CsRb3Pt2Bi2Sb2 [Amm2], SL with (m, n) = (1, 1) / PBEsol / average electron effective mass: 0.15 mₑ
Po3AsP [P2/m], SL with (m, n) = (1, 1) / rev-vdW-DF2 / ΔEf: 0.15 eV per atom